Relaxed structures from a DFT study of vanadium (V, which isn't a vacancy) on Ga's site in GaAs (F-43m)

They can include metastable forms and reference structures, such as a clean host or a free molecule. Learned potentials proposed many of the starting structures, and made any amorphous part.

A periodic cell (As128Ga127V, net moment 2 μB), relaxed in HSE06:
256
Lattice="-11.3671 11.3671 11.3671 11.3671 -11.3671 11.3671 11.3671 11.3671 -11.3671" pbc="T T T"
Ga 11.37 8.519 -8.518
Ga 8.519 11.37 -8.519
As 7.105 7.105 -7.105
As 12.789 7.099 -7.099
As 9.946 9.946 -7.104
As 7.099 12.789 -7.099
Ga 5.684 5.684 -5.684
Ga 11.366 5.68 -5.68
Ga 8.525 8.525 -5.683
Ga 5.68 11.366 -5.68
As 7.105 4.263 -4.263
As 12.788 4.261 -4.261
As 4.263 7.105 -4.263
As 9.946 7.104 -4.262
As 7.104 9.946 -4.262
As 4.261 12.788 -4.261
Ga 5.685 2.842 -2.842
Ga 11.367 2.841 -2.84
Ga 17.051 2.842 -2.842
Ga 2.842 5.685 -2.841
Ga 8.525 5.684 -2.841
Ga 14.208 5.684 -2.841
Ga 5.683 8.526 -2.841
Ga 11.367 8.525 -2.842
Ga 2.841 11.367 -2.841
Ga 8.525 11.367 -2.842
Ga 5.684 14.209 -2.841
Ga 2.842 17.051 -2.842
As 1.43 1.431 -1.43
As 7.104 1.421 -1.42
As 12.788 1.421 -1.42
As 18.471 1.421 -1.421
As 4.269 4.269 -1.421
As 9.946 4.263 -1.42
As 15.629 4.263 -1.421
As 1.421 7.105 -1.421
As 7.106 7.106 -1.421
As 12.787 7.105 -1.421
As 4.262 9.946 -1.421
As 9.946 9.947 -1.421
As 1.42 12.788 -1.42
As 7.104 12.788 -1.421
As 4.263 15.629 -1.421
As 1.422 18.471 -1.421
V 0.001 0.001 0
Ga 5.683 0 0
Ga 11.367 0 0
Ga 17.051 0 0
Ga 2.849 2.849 -0.002
Ga 8.525 2.842 0
Ga 14.209 2.842 0
Ga 0 5.683 0
Ga 5.687 5.687 0.002
Ga 11.367 5.684 0
Ga 2.842 8.525 0
Ga 8.526 8.527 0.001
Ga 0 11.367 0
Ga 5.683 11.367 0
Ga 2.842 14.209 0
Ga 0 17.051 0
As 1.43 -1.43 1.43
As 7.104 -1.42 1.421
As 12.788 -1.421 1.421
As 18.471 -1.421 1.422
As -1.429 1.43 1.429
As 4.263 1.422 1.422
As 9.946 1.421 1.421
As 15.63 1.421 1.421
As 1.422 4.263 1.422
As 7.105 4.263 1.422
As 12.788 4.263 1.421
As -1.421 7.105 1.421
As 4.263 7.105 1.422
As 9.946 7.105 1.421
As 1.42 9.946 1.421
As 7.104 9.947 1.421
As -1.421 12.788 1.421
As 4.262 12.788 1.421
As 1.421 15.629 1.421
As -1.421 18.471 1.421
Ga 5.685 -2.842 2.842
Ga 11.367 -2.841 2.841
Ga 17.051 -2.842 2.842
Ga 2.848 -0.003 2.848
Ga 8.525 0 2.842
Ga 14.209 0 2.842
Ga -0.002 2.848 2.849
Ga 5.684 2.842 2.842
Ga 11.367 2.841 2.841
Ga 17.05 2.841 2.842
Ga -2.842 5.685 2.842
Ga 2.842 5.684 2.842
Ga 8.526 5.684 2.842
Ga 14.209 5.683 2.842
Ga 0 8.525 2.842
Ga 5.684 8.526 2.842
Ga 11.367 8.525 2.842
Ga -2.841 11.366 2.841
Ga 2.841 11.367 2.841
Ga 8.525 11.367 2.842
Ga 0 14.209 2.842
Ga 5.683 14.209 2.842
Ga 2.842 17.049 2.842
Ga -2.842 17.05 2.842
As 7.105 -4.263 4.263
As 12.788 -4.261 4.261
As 4.268 -1.421 4.268
As 9.946 -1.421 4.263
As 15.629 -1.421 4.263
As 1.422 1.421 4.263
As 7.105 1.422 4.263
As 12.788 1.421 4.263
As -1.421 4.268 4.268
As 4.263 4.263 4.263
As 9.946 4.261 4.262
As 15.629 4.263 4.263
As -4.263 7.105 4.263
As 1.421 7.105 4.263
As 7.104 7.105 4.263
As 12.788 7.104 4.262
As -1.421 9.946 4.263
As 4.261 9.946 4.262
As 9.947 9.947 4.263
As -4.261 12.788 4.261
As 1.42 12.788 4.263
As 7.104 12.789 4.262
As -1.421 15.629 4.263
As 4.263 15.629 4.263
Ga 5.684 -5.684 5.684
Ga 11.365 -5.68 5.68
Ga 2.842 -2.842 5.685
Ga 8.525 -2.842 5.683
Ga 14.209 -2.841 5.684
Ga 0 0 5.683
Ga 5.687 0.002 5.687
Ga 11.367 0 5.684
Ga -2.842 2.842 5.685
Ga 2.842 2.842 5.684
Ga 8.526 2.842 5.684
Ga 14.209 2.842 5.683
Ga -5.684 5.684 5.684
Ga 0.002 5.687 5.687
Ga 5.684 5.684 5.684
Ga 11.368 5.681 5.681
Ga -2.842 8.525 5.683
Ga 2.842 8.526 5.684
Ga 8.526 8.526 5.683
Ga -5.68 11.366 5.68
Ga 0 11.367 5.684
Ga 5.681 11.369 5.681
Ga -2.842 14.209 5.684
Ga 2.841 14.209 5.684
As 7.105 -7.104 7.105
As 12.789 -7.098 7.099
As 4.263 -4.263 7.105
As 9.946 -4.262 7.104
As 1.421 -1.421 7.105
As 7.106 -1.421 7.106
As 12.788 -1.421 7.105
As -1.421 1.421 7.104
As 4.263 1.421 7.105
As 9.946 1.421 7.105
As -4.263 4.263 7.105
As 1.421 4.263 7.105
As 7.104 4.263 7.105
As 12.788 4.262 7.104
As -7.104 7.105 7.105
As -1.421 7.106 7.106
As 4.262 7.105 7.105
As 9.946 7.099 7.1
As -4.262 9.946 7.104
As 1.421 9.946 7.105
As 7.099 9.946 7.1
As -7.099 12.789 7.099
As -1.421 12.788 7.105
As 4.262 12.788 7.105
Ga 11.37 -8.518 8.518
Ga 8.525 -5.683 8.526
Ga 5.683 -2.841 8.526
Ga 11.367 -2.842 8.525
Ga 2.842 0 8.525
Ga 8.526 0 8.526
Ga 0 2.842 8.525
Ga 5.684 2.842 8.526
Ga 11.367 2.842 8.526
Ga -2.842 5.683 8.525
Ga 2.842 5.684 8.526
Ga 8.526 5.683 8.526
Ga -5.683 8.525 8.525
Ga 0 8.526 8.527
Ga 5.683 8.526 8.526
Ga 11.365 8.519 8.519
Ga -8.518 11.37 8.519
Ga -2.842 11.367 8.526
Ga 2.842 11.367 8.526
Ga 8.519 11.365 8.519
As 9.946 -7.104 9.946
As 7.104 -4.262 9.946
As 4.262 -1.421 9.946
As 9.946 -1.421 9.947
As 1.42 1.42 9.946
As 7.104 1.421 9.947
As -1.421 4.263 9.946
As 4.261 4.261 9.947
As 9.947 4.263 9.947
As -4.262 7.104 9.946
As 1.421 7.105 9.947
As 7.099 7.099 9.946
As -7.104 9.946 9.946
As -1.421 9.947 9.947
As 4.263 9.947 9.947
As 9.938 9.938 9.938
Ga 8.518 -8.518 11.37
Ga 5.68 -5.68 11.366
Ga 2.84 -2.841 11.367
Ga 8.525 -2.842 11.367
Ga 0 0 11.367
Ga 5.683 0 11.367
Ga -2.841 2.841 11.367
Ga 2.841 2.841 11.367
Ga 8.525 2.842 11.367
Ga -5.68 5.68 11.366
Ga 0 5.684 11.367
Ga 5.68 5.68 11.369
Ga -8.518 8.518 11.37
Ga -2.842 8.525 11.368
Ga 2.842 8.525 11.367
Ga 8.519 8.52 11.365
As 7.099 -7.099 12.789
As 4.261 -4.261 12.788
As 1.42 -1.42 12.788
As 7.104 -1.421 12.788
As -1.421 1.421 12.788
As 4.262 1.421 12.788
As -4.261 4.261 12.788
As 1.421 4.263 12.788
As 7.104 4.262 12.789
As -7.099 7.099 12.789
As -1.421 7.105 12.788
As 4.262 7.104 12.788
Ga 5.684 -2.842 14.209
Ga 2.842 0 14.209
Ga 0 2.842 14.209
Ga 5.683 2.841 14.209
Ga -2.842 5.684 14.209
Ga 2.841 5.683 14.209
As 4.263 -1.421 15.629
As 1.421 1.421 15.63
As -1.421 4.263 15.629
As 4.263 4.263 15.629
Ga 2.842 2.842 17.05
Ga 2.842 -2.842 17.051
Ga 0 0 17.052
Ga -2.842 2.842 17.051
As 1.422 -1.421 18.471
As -1.421 1.422 18.472

A periodic cell (As128Ga127V, charge -1, net moment 3 μB), relaxed in HSE06:
256
Lattice="-11.3671 11.3671 11.3671 11.3671 -11.3671 11.3671 11.3671 11.3671 -11.3671" pbc="T T T"
Ga 11.407 8.547 -8.538
Ga 8.546 11.407 -8.538
As 7.109 7.109 -7.108
As 12.788 7.1 -7.099
As 9.95 9.95 -7.117
As 7.1 12.788 -7.099
Ga 5.688 5.688 -5.688
Ga 11.371 5.684 -5.682
Ga 8.535 8.536 -5.694
Ga 5.683 11.371 -5.682
As 7.107 4.266 -4.265
As 12.788 4.261 -4.26
As 4.265 7.108 -4.265
As 9.947 7.108 -4.266
As 7.107 9.948 -4.266
As 4.261 12.788 -4.26
Ga 5.683 2.847 -2.844
Ga 11.368 2.841 -2.84
Ga 17.061 2.834 -2.833
Ga 2.847 5.683 -2.844
Ga 8.528 5.687 -2.845
Ga 14.212 5.681 -2.839
Ga 5.687 8.529 -2.845
Ga 11.37 8.526 -2.845
Ga 2.84 11.369 -2.84
Ga 8.526 11.37 -2.845
Ga 5.68 14.213 -2.839
Ga 2.834 17.063 -2.832
As 1.433 1.433 -1.382
As 7.1 1.421 -1.421
As 12.79 1.42 -1.42
As 18.485 1.42 -1.416
As 4.281 4.281 -1.421
As 9.946 4.263 -1.421
As 15.633 4.261 -1.42
As 1.421 7.1 -1.421
As 7.113 7.114 -1.423
As 12.789 7.105 -1.421
As 4.263 9.947 -1.421
As 9.948 9.949 -1.423
As 1.42 12.79 -1.42
As 7.104 12.789 -1.421
As 4.26 15.634 -1.42
As 1.419 18.487 -1.416
Ga 5.671 0.002 0.002
Ga 8.522 2.841 -0.003
Ga 14.214 2.841 0.002
Ga 2.851 2.851 -0.018
Ga 0.002 5.671 0.002
Ga 5.694 5.694 -0.005
Ga 11.368 5.683 0
Ga 2.841 8.522 -0.003
Ga 8.53 8.531 -0.001
Ga 5.683 11.368 0
Ga 11.365 11.366 0.001
Ga 2.84 14.214 0.002
As 1.438 -1.381 1.438
As 7.1 -1.421 1.421
As 12.79 -1.42 1.42
As 18.486 -1.416 1.42
As -1.382 1.434 1.434
As 4.259 1.425 1.425
As 9.944 1.416 1.416
As 15.635 1.42 1.42
As 1.424 4.258 1.425
As 7.104 4.263 1.418
As 12.79 4.262 1.42
As -1.421 7.1 1.421
As 4.262 7.104 1.418
As 9.947 7.105 1.421
As 1.415 9.944 1.416
As 7.105 9.948 1.421
As -1.42 12.79 1.42
As 4.261 12.79 1.42
As 1.419 15.636 1.42
As -1.416 18.487 1.419
Ga 5.683 -2.844 2.847
Ga 11.368 -2.84 2.841
Ga 17.062 -2.832 2.834
Ga 8.522 -0.003 2.841
Ga 14.214 0.002 2.841
Ga 5.68 2.837 2.837
Ga 11.368 2.832 2.832
Ga 17.054 2.845 2.845
Ga -2.845 5.683 2.847
Ga 2.836 5.68 2.837
Ga 8.524 5.68 2.836
Ga 14.208 5.686 2.844
Ga -0.004 8.522 2.841
Ga 5.68 8.524 2.836
Ga 11.367 8.525 2.845
Ga -2.84 11.369 2.841
Ga 2.831 11.368 2.832
Ga 8.525 11.367 2.845
Ga 0.001 14.214 2.841
Ga 5.686 14.209 2.844
Ga -2.833 17.063 2.834
Ga 2.844 17.054 2.845
Ga 2.855 -0.017 2.855
Ga -0.018 2.852 2.852
As 9.944 4.247 4.247
As 4.246 9.944 4.246
As 7.108 -4.265 4.266
As 12.788 -4.26 4.261
As 4.283 -1.422 4.283
As 9.946 -1.421 4.263
As 15.633 -1.42 4.261
As 1.425 1.425 4.259
As 7.104 1.418 4.263
As 12.79 1.421 4.262
As -1.422 4.281 4.281
As 4.26 4.26 4.26
As 15.628 4.265 4.265
As -4.266 7.108 4.266
As 1.418 7.104 4.263
As 7.099 7.1 4.255
As 12.789 7.105 4.265
As -1.422 9.947 4.263
As 9.945 9.946 4.265
As -4.26 12.788 4.261
As 1.42 12.79 4.262
As 7.104 12.789 4.265
As -1.421 15.634 4.261
As 4.264 15.629 4.265
Ga 5.688 -5.688 5.688
Ga 11.371 -5.682 5.684
Ga 2.847 -2.844 5.684
Ga 8.529 -2.845 5.688
Ga 14.212 -2.839 5.681
Ga 0.002 0.002 5.672
Ga 5.695 -0.005 5.695
Ga 11.368 0 5.684
Ga -2.845 2.847 5.683
Ga 2.837 2.837 5.681
Ga 8.524 2.836 5.68
Ga 14.208 2.844 5.686
Ga -5.688 5.688 5.688
Ga -0.005 5.694 5.694
Ga 5.678 5.679 5.679
Ga 11.364 5.662 5.661
Ga -2.846 8.529 5.687
Ga 2.836 8.524 5.68
Ga 8.518 8.519 5.677
Ga -5.683 11.371 5.683
Ga -0.001 11.368 5.683
Ga 5.66 11.365 5.661
Ga 11.364 11.365 5.695
Ga -2.84 14.213 5.681
Ga 2.843 14.209 5.686
As 7.109 -7.108 7.109
As 12.788 -7.1 7.101
As 4.266 -4.265 7.108
As 9.947 -4.266 7.108
As 1.421 -1.421 7.1
As 7.114 -1.423 7.115
As 12.789 -1.421 7.105
As -1.421 1.421 7.1
As 4.263 1.418 7.104
As 9.948 1.421 7.106
As -4.266 4.266 7.108
As 1.418 4.263 7.104
As 7.099 4.255 7.1
As 12.789 4.265 7.105
As -7.108 7.109 7.109
As -1.423 7.114 7.114
As 4.255 7.1 7.1
As 9.94 7.068 7.068
As -4.266 9.948 7.107
As 1.42 9.948 7.105
As 7.066 9.941 7.067
As -7.1 12.788 7.1
As -1.422 12.789 7.105
As 4.264 12.789 7.105
Ga 11.406 -8.54 8.547
Ga 8.535 -5.695 8.536
Ga 5.687 -2.845 8.529
Ga 11.37 -2.846 8.526
Ga 2.841 -0.003 8.523
Ga 8.531 -0.001 8.531
Ga -0.004 2.841 8.522
Ga 5.68 2.836 8.524
Ga 11.367 2.846 8.525
Ga -2.846 5.687 8.529
Ga 2.836 5.68 8.524
Ga 8.519 5.678 8.519
Ga -5.695 8.536 8.536
Ga -0.001 8.531 8.531
Ga 5.677 8.519 8.519
Ga 11.345 8.49 8.489
Ga 8.487 11.347 8.487
Ga -8.539 11.407 8.547
Ga -2.846 11.37 8.526
Ga 2.845 11.367 8.525
As 9.825 9.83 9.825
As 7.107 -4.266 9.948
As 4.263 -1.421 9.947
As 9.948 -1.424 9.949
As 1.415 1.416 9.944
As 7.105 1.421 9.948
As 4.246 4.247 9.944
As -1.422 4.263 9.947
As 9.946 4.266 9.946
As -4.266 7.108 9.948
As 1.42 7.105 9.948
As 7.068 7.068 9.94
As -1.424 9.949 9.948
As 4.265 9.946 9.946
As 9.95 -7.118 9.95
As -7.117 9.95 9.95
Ga 8.489 8.49 11.345
V 11.275 11.27 11.276
Ga 8.547 -8.539 11.407
Ga 5.683 -5.682 11.371
Ga 2.84 -2.84 11.369
Ga 8.526 -2.846 11.37
Ga 5.683 0 11.368
Ga 11.365 0.001 11.366
Ga -2.84 2.841 11.369
Ga 2.832 2.832 11.368
Ga 8.525 2.846 11.367
Ga -5.682 5.683 11.371
Ga -0.001 5.683 11.368
Ga 5.661 5.662 11.365
Ga 11.364 5.696 11.365
Ga -8.538 8.547 11.407
Ga -2.846 8.526 11.37
Ga 2.845 8.525 11.367
Ga 0.001 11.366 11.366
Ga 5.695 11.365 11.365
As 7.1 -7.1 12.788
As 4.261 -4.26 12.788
As 1.42 -1.42 12.79
As 7.104 -1.421 12.789
As -1.42 1.42 12.79
As 4.262 1.421 12.79
As -4.26 4.261 12.788
As 1.42 4.262 12.79
As 7.105 4.265 12.789
As -7.099 7.1 12.788
As -1.422 7.105 12.789
As 4.265 7.105 12.789
Ga 5.681 -2.839 14.212
Ga 2.84 0.002 14.214
Ga 0.001 2.841 14.214
Ga 5.686 2.844 14.209
Ga -2.84 5.681 14.212
Ga 2.843 5.686 14.209
As 4.26 -1.42 15.633
As 1.42 1.42 15.636
As -1.42 4.261 15.633
As 4.264 4.265 15.629
Ga 2.834 -2.833 17.062
Ga -2.833 2.834 17.061
Ga 2.844 2.845 17.054
As 1.419 -1.416 18.486
As -1.417 1.42 18.486

A periodic cell (As128Ga127V, net moment 2 μB), relaxed in DD-r2SCAN (8.6% exact exchange):
256
Lattice="-11.3151 11.3151 11.3151 11.3151 -11.3151 11.3151 11.3151 11.3151 -11.3151" pbc="T T T"
Ga 11.317 8.479 -8.479
Ga 8.48 11.318 -8.48
As 7.072 7.072 -7.072
As 12.73 7.066 -7.066
As 9.9 9.9 -7.071
As 7.066 12.73 -7.066
Ga 5.658 5.658 -5.658
Ga 11.313 5.654 -5.654
Ga 8.486 8.486 -5.657
Ga 5.654 11.313 -5.654
As 7.072 4.244 -4.243
As 12.729 4.241 -4.241
As 4.243 7.072 -4.243
As 9.9 7.072 -4.243
As 7.071 9.9 -4.243
As 4.241 12.73 -4.242
Ga 5.658 2.829 -2.829
Ga 11.314 2.828 -2.827
Ga 16.972 2.829 -2.829
Ga 2.829 5.659 -2.828
Ga 8.486 5.657 -2.828
Ga 14.143 5.658 -2.828
Ga 5.657 8.487 -2.828
Ga 11.315 8.486 -2.829
Ga 2.827 11.315 -2.828
Ga 8.486 11.315 -2.829
Ga 5.657 14.144 -2.828
Ga 2.828 16.972 -2.829
As 1.423 1.424 -1.423
As 7.071 1.414 -1.414
As 12.729 1.414 -1.414
As 18.386 1.415 -1.415
As 4.249 4.249 -1.415
As 9.9 4.243 -1.414
As 15.557 4.243 -1.415
As 1.414 7.072 -1.414
As 7.073 7.074 -1.414
As 12.728 7.072 -1.414
As 4.242 9.901 -1.414
As 9.9 9.901 -1.415
As 1.413 12.73 -1.414
As 7.071 12.729 -1.414
As 4.243 15.558 -1.415
As 1.415 18.387 -1.414
V 0.001 0.001 0
Ga 5.656 0 0
Ga 11.314 0 0
Ga 16.973 0 0
Ga 2.835 2.836 -0.002
Ga 8.485 2.829 0
Ga 14.143 2.829 0
Ga 0 5.657 0
Ga 5.66 5.661 0.002
Ga 11.314 5.658 0
Ga 2.828 8.486 0
Ga 8.487 8.487 0.001
Ga -0.001 11.315 0
Ga 5.657 11.315 0
Ga 2.828 14.144 0
Ga 0 16.973 0
As 1.423 -1.424 1.423
As 7.071 -1.414 1.414
As 12.729 -1.414 1.414
As 18.386 -1.414 1.415
As -1.423 1.423 1.423
As 4.243 1.415 1.415
As 9.9 1.414 1.414
As 15.558 1.414 1.414
As 1.415 4.243 1.415
As 7.072 4.244 1.415
As 12.729 4.243 1.414
As -1.415 7.072 1.414
As 4.243 7.073 1.415
As 9.9 7.072 1.415
As 1.413 9.9 1.414
As 7.071 9.901 1.415
As -1.415 12.73 1.414
As 4.242 12.729 1.414
As 1.414 15.558 1.414
As -1.415 18.387 1.415
Ga 5.658 -2.829 2.829
Ga 11.314 -2.828 2.828
Ga 16.972 -2.829 2.829
Ga 2.835 -0.003 2.835
Ga 8.485 0 2.829
Ga 14.143 0 2.829
Ga -0.003 2.835 2.836
Ga 5.657 2.829 2.829
Ga 11.315 2.828 2.828
Ga 16.971 2.828 2.829
Ga -2.829 5.659 2.829
Ga 2.828 5.658 2.829
Ga 8.486 5.658 2.829
Ga 14.143 5.657 2.829
Ga -0.001 8.486 2.829
Ga 5.657 8.487 2.829
Ga 11.314 8.486 2.829
Ga -2.828 11.314 2.828
Ga 2.827 11.315 2.828
Ga 8.486 11.315 2.829
Ga -0.001 14.144 2.829
Ga 5.656 14.144 2.829
Ga -2.829 16.972 2.829
Ga 2.828 16.971 2.829
As 7.072 -4.244 4.244
As 12.729 -4.242 4.242
As 4.248 -1.415 4.249
As 9.9 -1.414 4.243
As 15.557 -1.415 4.243
As 1.415 1.415 4.244
As 7.072 1.415 4.244
As 12.729 1.414 4.243
As -1.415 4.249 4.249
As 4.243 4.244 4.244
As 9.9 4.242 4.242
As 15.557 4.243 4.243
As -4.244 7.072 4.243
As 1.414 7.072 4.244
As 7.071 7.072 4.244
As 12.729 7.072 4.243
As -1.415 9.901 4.243
As 4.241 9.901 4.242
As 9.901 9.901 4.243
As -4.242 12.729 4.242
As 1.413 12.729 4.243
As 7.071 12.73 4.243
As -1.415 15.557 4.244
As 4.243 15.558 4.244
Ga 5.657 -5.658 5.658
Ga 11.313 -5.654 5.654
Ga 2.828 -2.829 5.659
Ga 8.486 -2.829 5.658
Ga 14.143 -2.828 5.658
Ga 0 0 5.657
Ga 5.66 0.002 5.661
Ga 11.314 0 5.658
Ga -2.829 2.829 5.659
Ga 2.828 2.829 5.658
Ga 8.486 2.829 5.658
Ga 14.143 2.829 5.657
Ga -5.658 5.658 5.658
Ga 0.001 5.661 5.661
Ga 5.657 5.658 5.658
Ga 11.316 5.655 5.655
Ga -2.829 8.486 5.657
Ga 2.828 8.487 5.658
Ga 8.486 8.487 5.657
Ga -5.655 11.314 5.654
Ga -0.001 11.315 5.658
Ga 5.654 11.317 5.655
Ga -2.829 14.143 5.658
Ga 2.828 14.144 5.658
As 7.072 -7.072 7.072
As 12.73 -7.066 7.066
As 4.243 -4.244 7.073
As 9.9 -4.242 7.072
As 1.414 -1.414 7.072
As 7.073 -1.414 7.074
As 12.729 -1.414 7.072
As -1.415 1.414 7.072
As 4.243 1.415 7.073
As 9.9 1.414 7.072
As -4.244 4.243 7.072
As 1.414 4.243 7.073
As 7.071 4.243 7.072
As 12.729 4.243 7.072
As -7.072 7.072 7.072
As -1.415 7.073 7.074
As 4.242 7.072 7.072
As 9.9 7.067 7.067
As -4.243 9.9 7.072
As 1.414 9.901 7.072
As 7.066 9.9 7.067
As -7.067 12.73 7.067
As -1.415 12.729 7.072
As 4.242 12.73 7.072
Ga 11.317 -8.479 8.479
Ga 8.486 -5.657 8.487
Ga 5.657 -2.829 8.487
Ga 11.315 -2.829 8.486
Ga 2.828 0 8.486
Ga 8.487 0 8.487
Ga -0.001 2.829 8.486
Ga 5.657 2.829 8.487
Ga 11.315 2.829 8.487
Ga -2.829 5.657 8.486
Ga 2.828 5.658 8.487
Ga 8.486 5.657 8.487
Ga -5.658 8.486 8.486
Ga 0 8.487 8.488
Ga 5.656 8.486 8.487
Ga 11.313 8.48 8.48
Ga -8.48 11.318 8.48
Ga -2.83 11.315 8.486
Ga 2.828 11.315 8.487
Ga 8.48 11.313 8.48
As 9.9 -7.071 9.901
As 7.071 -4.243 9.9
As 4.242 -1.414 9.901
As 9.9 -1.415 9.901
As 1.413 1.414 9.901
As 7.071 1.414 9.901
As -1.415 4.243 9.901
As 4.241 4.242 9.901
As 9.901 4.243 9.901
As -4.243 7.072 9.901
As 1.414 7.072 9.901
As 7.067 7.067 9.901
As -7.072 9.9 9.9
As -1.415 9.901 9.901
As 4.243 9.901 9.901
As 9.892 9.893 9.893
Ga 8.479 -8.479 11.318
Ga 5.654 -5.654 11.314
Ga 2.827 -2.828 11.315
Ga 8.486 -2.829 11.315
Ga -0.001 0 11.315
Ga 5.657 0 11.315
Ga -2.828 2.828 11.315
Ga 2.827 2.828 11.315
Ga 8.486 2.829 11.315
Ga -5.655 5.654 11.314
Ga -0.001 5.658 11.315
Ga 5.654 5.654 11.317
Ga -8.479 8.479 11.318
Ga -2.83 8.486 11.316
Ga 2.828 8.486 11.315
Ga 8.48 8.481 11.313
As 7.066 -7.066 12.73
As 4.241 -4.242 12.73
As 1.413 -1.414 12.73
As 7.071 -1.415 12.729
As -1.415 1.414 12.73
As 4.242 1.414 12.729
As -4.242 4.242 12.73
As 1.414 4.243 12.729
As 7.071 4.243 12.73
As -7.067 7.066 12.731
As -1.415 7.072 12.729
As 4.242 7.072 12.73
Ga 5.657 -2.829 14.144
Ga 2.828 0 14.144
Ga 0 2.829 14.144
Ga 5.657 2.828 14.144
Ga -2.829 5.658 14.144
Ga 2.828 5.657 14.144
As 4.243 -1.415 15.558
As 1.414 1.414 15.558
As -1.415 4.243 15.558
As 4.243 4.244 15.558
Ga 2.828 -2.829 16.973
Ga 0 0 16.974
Ga -2.829 2.829 16.973
Ga 2.828 2.829 16.972
As 1.415 -1.414 18.387
As -1.415 1.415 18.387
